Relaxed structures from a DFT study of SiCl2I adsorbed on Ni/Si-terminated NiSi(010) (axes b < a < c)

They can include metastable forms and reference structures, such as a clean host or a free molecule. Learned potentials proposed many of the starting structures, and made any amorphous part.

A slab (Cl2INi40Si41), relaxed in rev-vdW-DF2 with the first 32 atoms held:
84
Lattice="11.2008 0 0 -5.6004 10.3126 0 0 0 22.5" pbc="T T F"
Ni 1.742 0.04 6
Ni 7.342 0.04 6
Si -0.473 0.931 6
Si 5.128 0.931 6
Ni 1.058 2.618 6
Ni 6.659 2.618 6
Si 3.273 3.509 6
Si 8.873 3.509 6
Ni 1.742 5.196 6
Ni 7.343 5.196 6
Si -0.473 6.087 6
Si 5.128 6.087 6
Ni 1.058 7.774 6
Ni 6.659 7.774 6
Si -2.328 8.666 6
Si 3.273 8.666 6
Si 2.328 1.647 7.682
Si 7.928 1.647 7.682
Ni -1.058 2.538 7.682
Ni 4.542 2.538 7.682
Si 0.473 4.225 7.682
Si 6.073 4.225 7.682
Ni -1.742 5.117 7.682
Ni 3.858 5.117 7.682
Si -3.273 6.803 7.682
Si 2.328 6.803 7.682
Ni -1.058 7.695 7.682
Ni 4.542 7.695 7.682
Si 0.473 9.382 7.682
Si 6.073 9.382 7.682
Ni -1.742 10.273 7.682
Ni 3.858 10.273 7.682
Si 5.17 0.938 9.323
Si 3.256 3.52 9.324
Ni 1.739 5.206 9.337
Si -0.468 6.091 9.345
Si 5.15 6.103 9.333
Si -2.357 8.664 9.344
Ni 1.722 0.046 9.399
Ni 7.362 0.048 9.365
Si -0.481 0.935 9.362
Ni 1.041 2.63 9.36
Ni 6.675 2.632 9.352
Si 8.879 3.506 9.369
Ni 7.358 5.215 9.361
Ni 1.056 7.787 9.353
Ni 6.653 7.79 9.353
Si 3.275 8.673 9.36
Si 2.384 1.69 10.997
Ni 4.546 2.556 10.972
Si 0.45 4.23 11.029
Si 6.087 4.217 11.015
Ni -1.739 5.13 11.031
Ni 3.883 5.117 10.972
Si 2.313 6.763 11.023
Ni -1.082 7.691 10.997
Ni 4.521 7.675 11.041
Si 0.453 9.384 11.037
Ni -1.711 10.289 10.957
Si 7.922 1.632 11.074
Ni -1.088 2.541 11.089
Si -3.294 6.829 11.092
Si 6.06 9.33 11.095
Ni 3.878 10.275 11.068
Ni 1.816 0.107 12.48
Ni 7.279 0.073 12.62
Si -0.329 0.964 12.645
Ni 1.142 2.692 12.55
Ni 6.627 2.665 12.584
Ni 1.746 5.205 12.575
Ni 7.336 5.221 12.588
Si 5.22 6.033 12.612
Ni 1.009 7.777 12.554
Si 3.099 8.626 12.572
Si 5.143 0.93 12.657
Si 3.284 3.509 12.687
Si 8.784 3.497 12.705
Si -0.414 6.031 12.689
Ni 6.685 7.827 12.747
Si -2.346 8.677 12.65
Si 10.298 0.51 14.865
I 5.586 8.455 15.273
Cl 8.303 0.522 15.481
Cl 0.106 1.734 16.191

A slab (Cl2INi40Si41), relaxed in rev-vdW-DF2 with the first 32 atoms held:
84
Lattice="11.2008 0 0 -5.6004 10.3126 0 0 0 22.5" pbc="T T F"
Ni 1.742 0.04 6
Ni 7.342 0.04 6
Si -0.473 0.931 6
Si 5.128 0.931 6
Ni 1.058 2.618 6
Ni 6.659 2.618 6
Si 3.273 3.509 6
Si 8.873 3.509 6
Ni 1.742 5.196 6
Ni 7.343 5.196 6
Si -0.473 6.087 6
Si 5.128 6.087 6
Ni 1.058 7.774 6
Ni 6.659 7.774 6
Si -2.328 8.666 6
Si 3.273 8.666 6
Si 2.328 1.647 7.682
Si 7.928 1.647 7.682
Ni -1.058 2.538 7.682
Ni 4.542 2.538 7.682
Si 0.473 4.225 7.682
Si 6.073 4.225 7.682
Ni -1.742 5.117 7.682
Ni 3.858 5.117 7.682
Si -3.273 6.803 7.682
Si 2.328 6.803 7.682
Ni -1.058 7.695 7.682
Ni 4.542 7.695 7.682
Si 0.473 9.382 7.682
Si 6.073 9.382 7.682
Ni -1.742 10.273 7.682
Ni 3.858 10.273 7.682
Si 5.152 0.952 9.319
Ni 1.042 2.626 9.345
Ni 6.662 2.635 9.339
Si 3.258 3.522 9.34
Si 8.86 3.519 9.34
Si -0.443 6.083 9.336
Si -2.376 8.669 9.322
Ni 1.725 0.049 9.364
Ni 7.363 0.046 9.358
Si -0.475 0.906 9.373
Ni 1.752 5.208 9.362
Ni 7.34 5.216 9.372
Si 5.127 6.104 9.36
Ni 1.083 7.787 9.386
Ni 6.642 7.788 9.357
Si 3.293 8.674 9.364
Ni -1.078 7.702 10.932
Ni -1.747 10.307 10.944
Si 7.949 1.631 11.03
Si 2.317 1.664 11.022
Ni -1.068 2.533 11.003
Ni 4.511 2.543 11
Si 0.454 4.218 11.033
Si 6.082 4.177 11.029
Ni -1.731 5.123 11
Ni 3.885 5.119 11.046
Si 0.418 9.421 10.992
Si -3.267 6.839 11.076
Si 2.35 6.794 11.077
Ni 4.534 7.699 11.08
Si 6.112 9.328 11.102
Ni 3.899 10.256 11.115
Ni 7.398 5.184 12.544
Ni 0.971 7.837 12.494
Ni 1.797 0.094 12.581
Ni 7.255 0.097 12.553
Ni 6.657 2.615 12.569
Ni 1.066 2.667 12.589
Ni 1.711 5.223 12.582
Si -0.43 6.071 12.641
Si 5.329 6.063 12.56
Si -2.261 8.694 12.634
Si 5.117 0.917 12.684
Si -0.373 0.954 12.669
Si 8.816 3.431 12.679
Si 3.197 3.484 12.665
Si 3.115 8.673 12.679
Ni 6.779 7.825 12.772
Si 3.744 8.261 14.899
I 6.25 8.478 15.316
Cl 3.294 6.32 15.505
Cl 2.821 9.544 16.232

A slab (Cl2INi40Si41), relaxed in rev-vdW-DF2 with the first 32 atoms held:
84
Lattice="11.2008 0 0 -5.6004 10.3126 0 0 0 22.5" pbc="T T F"
Ni 1.742 0.04 6
Ni 7.342 0.04 6
Si -0.473 0.931 6
Si 5.128 0.931 6
Ni 1.058 2.618 6
Ni 6.659 2.618 6
Si 3.273 3.509 6
Si 8.873 3.509 6
Ni 1.742 5.196 6
Ni 7.343 5.196 6
Si -0.473 6.087 6
Si 5.128 6.087 6
Ni 1.058 7.774 6
Ni 6.659 7.774 6
Si -2.328 8.666 6
Si 3.273 8.666 6
Si 2.328 1.647 7.682
Si 7.928 1.647 7.682
Ni -1.058 2.538 7.682
Ni 4.542 2.538 7.682
Si 0.473 4.225 7.682
Si 6.073 4.225 7.682
Ni -1.742 5.117 7.682
Ni 3.858 5.117 7.682
Si -3.273 6.803 7.682
Si 2.328 6.803 7.682
Ni -1.058 7.695 7.682
Ni 4.542 7.695 7.682
Si 0.473 9.382 7.682
Si 6.073 9.382 7.682
Ni -1.742 10.273 7.682
Ni 3.858 10.273 7.682
Ni 1.768 0.044 9.345
Si -0.439 0.946 9.321
Ni 6.65 2.626 9.348
Si 3.252 3.52 9.346
Si 8.863 3.519 9.348
Si 5.161 6.088 9.328
Ni 6.675 7.788 9.347
Si 3.239 8.674 9.323
Ni 7.332 0.047 9.368
Si 5.136 0.915 9.356
Ni 1.06 2.635 9.362
Ni 1.724 5.22 9.406
Ni 7.353 5.207 9.359
Si -0.482 6.109 9.357
Ni 1.042 7.789 9.35
Si -2.311 8.658 9.374
Ni 4.544 7.715 10.937
Si 2.346 1.615 11.041
Si 7.933 1.651 11.024
Ni -1.084 2.533 11.014
Ni 4.531 2.528 11
Si 6.047 4.221 11.027
Ni -1.739 5.13 11.034
Ni 3.874 5.142 10.984
Si 6.067 9.399 11.004
Ni 3.883 10.297 10.952
Si 0.431 4.209 11.054
Si -3.301 6.793 11.067
Si 2.35 6.877 11.06
Ni -1.09 7.688 11.113
Si 0.509 9.305 11.099
Ni -1.706 10.257 11.063
Ni 1.788 5.234 12.481
Ni 1.692 0.077 12.59
Ni 7.407 0.074 12.569
Si 5.252 0.91 12.639
Ni 1.055 2.63 12.558
Ni 6.652 2.654 12.568
Si 3.192 3.481 12.621
Si 8.77 3.489 12.645
Ni 7.291 5.218 12.586
Si -0.337 6.092 12.639
Si 5.16 6.07 12.644
Ni 6.581 7.833 12.574
Si -0.445 0.9 12.672
Si -2.481 8.66 12.67
Si 3.369 8.702 12.661
Ni 1.214 7.843 12.771
Si -0.884 6.014 14.906
I 0.474 8.151 15.352
Cl -2.792 6.269 15.674
Cl -0.02 4.473 15.974

A slab (Cl2INi40Si41), relaxed in rev-vdW-DF2 with the first 32 atoms held:
84
Lattice="11.2008 0 0 -5.6004 10.3126 0 0 0 22.5" pbc="T T F"
Ni 1.742 0.04 6
Ni 7.342 0.04 6
Si -0.473 0.931 6
Si 5.128 0.931 6
Ni 1.058 2.618 6
Ni 6.659 2.618 6
Si 3.273 3.509 6
Si 8.873 3.509 6
Ni 1.742 5.196 6
Ni 7.343 5.196 6
Si -0.473 6.087 6
Si 5.128 6.087 6
Ni 1.058 7.774 6
Ni 6.659 7.774 6
Si -2.328 8.666 6
Si 3.273 8.666 6
Si 2.328 1.647 7.682
Si 7.928 1.647 7.682
Ni -1.058 2.538 7.682
Ni 4.542 2.538 7.682
Si 0.473 4.225 7.682
Si 6.073 4.225 7.682
Ni -1.742 5.117 7.682
Ni 3.858 5.117 7.682
Si -3.273 6.803 7.682
Si 2.328 6.803 7.682
Ni -1.058 7.695 7.682
Ni 4.542 7.695 7.682
Si 0.473 9.382 7.682
Si 6.073 9.382 7.682
Ni -1.742 10.273 7.682
Ni 3.858 10.273 7.682
Si -0.428 0.949 9.322
Si 8.875 3.53 9.342
Ni 1.751 5.198 9.35
Ni 7.351 5.208 9.346
Si -0.461 6.097 9.349
Si 5.152 6.099 9.328
Si 3.236 8.657 9.327
Ni 7.315 0.05 9.385
Ni 1.765 0.05 9.35
Si 5.107 0.943 9.371
Ni 1.076 2.634 9.364
Ni 6.649 2.629 9.362
Si 3.276 3.487 9.37
Ni 1.042 7.786 9.353
Ni 6.671 7.794 9.362
Si -2.314 8.682 9.368
Ni 3.864 10.274 10.911
Si 7.985 1.687 10.998
Ni -1.04 2.567 11.002
Si 6.047 4.221 11.024
Ni -1.7 5.136 11.029
Ni 3.866 5.128 10.977
Si -3.279 6.773 11.038
Si 2.336 6.804 11.025
Ni 4.518 7.69 10.986
Si 6.041 9.395 11.023
Si 2.307 1.612 11.09
Ni 4.512 2.527 11.106
Si 0.503 4.223 11.06
Ni -1.085 7.697 11.068
Si 0.458 9.352 11.065
Ni -1.73 10.276 11.107
Ni 7.43 0.087 12.489
Ni 6.736 2.686 12.548
Ni 6.591 7.776 12.542
Si 10.689 0.903 12.611
Ni 1.049 2.63 12.629
Ni 7.321 5.21 12.567
Ni 1.756 5.258 12.597
Ni 1.101 7.812 12.593
Si -2.52 8.639 12.615
Ni 1.627 0.057 12.711
Si 5.315 0.94 12.651
Si 8.856 3.522 12.682
Si 3.198 3.551 12.665
Si 5.16 6.026 12.67
Si -0.379 6.079 12.686
Si 3.248 8.641 12.659
Si 1.945 0.505 14.835
I 4.649 0.756 15.227
Cl 1.258 2.27 15.758
Cl -4.077 9.367 16.277

A slab (Cl2INi40Si41), relaxed in rev-vdW-DF2 with the first 32 atoms held:
84
Lattice="11.2008 0 0 -5.6004 10.3126 0 0 0 22.5" pbc="T T F"
Ni 1.742 0.04 6
Ni 7.342 0.04 6
Si -0.473 0.931 6
Si 5.128 0.931 6
Ni 1.058 2.618 6
Ni 6.659 2.618 6
Si 3.273 3.509 6
Si 8.873 3.509 6
Ni 1.742 5.196 6
Ni 7.343 5.196 6
Si -0.473 6.087 6
Si 5.128 6.087 6
Ni 1.058 7.774 6
Ni 6.659 7.774 6
Si -2.328 8.666 6
Si 3.273 8.666 6
Si 2.328 1.647 7.682
Si 7.928 1.647 7.682
Ni -1.058 2.538 7.682
Ni 4.542 2.538 7.682
Si 0.473 4.225 7.682
Si 6.073 4.225 7.682
Ni -1.742 5.117 7.682
Ni 3.858 5.117 7.682
Si -3.273 6.803 7.682
Si 2.328 6.803 7.682
Ni -1.058 7.695 7.682
Ni 4.542 7.695 7.682
Si 0.473 9.382 7.682
Si 6.073 9.382 7.682
Ni -1.742 10.273 7.682
Ni 3.858 10.273 7.682
Ni 7.369 0.044 9.345
Si 5.161 0.946 9.321
Ni 1.049 2.625 9.347
Si 3.263 3.519 9.348
Si 8.853 3.52 9.346
Si -0.44 6.088 9.328
Ni 1.074 7.788 9.346
Si -2.362 8.674 9.323
Ni 1.731 0.047 9.368
Si -0.464 0.916 9.356
Ni 6.661 2.635 9.362
Ni 1.752 5.207 9.359
Ni 7.325 5.22 9.406
Si 5.119 6.109 9.356
Ni 6.643 7.789 9.35
Si 3.29 8.657 9.374
Ni -1.057 7.714 10.936
Si 7.946 1.615 11.041
Si 2.332 1.651 11.024
Ni -1.07 2.528 11
Ni 4.516 2.533 11.014
Si 0.446 4.221 11.027
Ni -1.726 5.142 10.984
Ni 3.861 5.13 11.034
Si 0.467 9.398 11.004
Ni -1.717 10.297 10.951
Si 6.031 4.209 11.054
Si 2.299 6.794 11.067
Si -3.25 6.877 11.061
Ni 4.511 7.688 11.113
Si 6.11 9.305 11.099
Ni 3.894 10.257 11.062
Ni 7.388 5.234 12.481
Ni 1.808 0.074 12.568
Ni 7.292 0.077 12.59
Si -0.348 0.91 12.637
Ni 6.655 2.63 12.559
Ni 1.052 2.654 12.568
Si 3.169 3.489 12.645
Si 8.792 3.481 12.621
Ni 1.691 5.218 12.584
Si -0.439 6.069 12.645
Si 5.264 6.093 12.638
Ni 0.98 7.833 12.575
Si 5.155 0.899 12.671
Si -2.232 8.701 12.66
Si 3.12 8.66 12.67
Ni 6.814 7.843 12.772
Si 4.718 6.017 14.907
I 6.074 8.154 15.352
Cl 2.81 6.277 15.672
Cl 5.577 4.474 15.978
